When rhombohedral SnPbSi₄CGe₅ [R3] is calculated with hybrid DFT (HSE06), the computed band gap is 0.00 eV.

We ran WC on hexagonal Ti₃Co₃GeSi₂ [P-6] (-1.5% uniaxial strain along [0001]) and found that its computed band gap is 0.00 eV.

When monoclinic C₇H₄BrNO [P2₁] (at 1 GPa) is calculated with r2SCAN0, the computed band gap is 4.31 eV.

We ran DFT (PBEsol) on Nb5Ni2 [I4/mmm] and found that its computed band gap is 0.00 eV.